{"compound": "NaGaGeO4", "space_group": "I-4", "method": "PBEsol", "mean electronic relative permittivity": 2.928, "mean lattice thermal conductivity at 300 K [W/(m K)]": 3.879, "lattice thermal conductivity across the c axis at 300 K [W/(m K)]": 4.054, "lattice thermal conductivity along the c axis at 300 K [W/(m K)]": 3.527, "mean lattice thermal conductivity at 300 K with a single isotope of each element [W/(m K)]": 3.888, "long-wavelength refractive index (mean over directions)": 1.711}
{"compound": "α-AlF3", "space_group": "R-3c", "experiment": "refractive index 1.35 (at 500 nm)", "method": "r2SCAN", "mean electronic relative permittivity": 1.929, "long-wavelength refractive index (mean over directions)": 1.389, "birefringence (extraordinary less ordinary index)": 0.001}
{"compound": "YTeF", "space_group": "P6_3mc", "method": "PBEsol+D3(BJ)", "remark": "doubtful", "mean electronic relative permittivity": 7.221, "long-wavelength refractive index (mean over directions)": 2.687}
{"compound": "Na4Zr2Se3S3", "space_group": "Cm", "method": "PBEsol", "remark": "doubtful", "mean electronic relative permittivity": 6.904, "long-wavelength refractive index (mean over directions)": 2.628}
{"compound": "Hf2SnGeO8", "space_group": "C222", "method": "PBEsol", "mean electronic relative permittivity": 4.238, "long-wavelength refractive index (mean over directions)": 2.059}
{"compound": "Rb2SeCl4IBr", "space_group": "I4mm", "system": "shear strain of +0.75% between the [100] and [001] directions", "method": "PBEsol", "mean electronic relative permittivity": 4.300, "long-wavelength refractive index (mean over directions)": 2.074}
{"compound": "Sr4SnSi2GeO12", "space_group": "P1", "method": "r2SCAN", "mean electronic relative permittivity": 2.977, "long-wavelength refractive index (mean over directions)": 1.726}
{"compound": "Sr3Ca5N4F4", "space_group": "Cm", "method": "PBEsol", "mean electronic relative permittivity": 4.543, "long-wavelength refractive index (mean over directions)": 2.131}